Computed values

With r2SCAN meta-GGA, we obtain for CoNi2Ge (I4/mmm) a bare conduction-electron plasma energy E_p of 3.56 eV, a minimum unscreened plasma energy over polarizations of 3.46 eV, a lowest bulk plasmon energy of 18.69 eV, a plasmonic figure of merit −ε′/ε″ at 633 nm of 0.37, a solar absorptivity of the opaque material of 35 % and a luminous transmittance of a 10 nm thick film of 21 %.